DFT results

compound, symmetry, system, theory, remark, result
SnGeTe₃, P-31m, -2% biaxial strain in the (0001) plane, HSE06, -, N(E) within ~0.2 eV of E_F 0.271 states/eV per atom
Hf₂Sn₂C₃O, R-3m, at 15 GPa, LDA, -, N(E) within ~0.2 eV of E_F 0.318 states/eV per atom
Sr₆Pt₂Au, P-31m, "+2.4% biaxial strain in the (0001) plane, other dimensions held", MS-PBEl, "doubtful: the k-mesh, or the interpolation on it, may be too coarse", N(E) within ~0.2 eV of E_F 0.561 states/eV per atom
UCuGe, P-6m2, -, HSE06, -, N(E) within ~0.2 eV of E_F 0.341 states/eV per atom; spin polarization near E_F -25.71 %; max. atomic spin moment m_s 2.165 Bohr magnetons
CaPtPdGe2, I-4m2, on the lattice of CaCoPdGe2, HSE06, -, N(E) within ~0.2 eV of E_F 0.418 states/eV per atom
Zn₂SnTe₃, P-3m1, -, LDA, -, N(E) within ~0.2 eV of E_F 0.178 states/eV per atom
ZrFeRu₄, F-43m, -, GAM, -, N(E) within ~0.2 eV of E_F 1.194 states/eV per atom; spin polarization near E_F -5.28 %; max. atomic spin moment m_s 3.365 Bohr magnetons
Sr₂RhZn, P2₁/m, -, PBEsol, -, N(E) within ~0.2 eV of E_F 0.459 states/eV per atom; energy per atom referenced to the R3m structure 33.52 meV/atom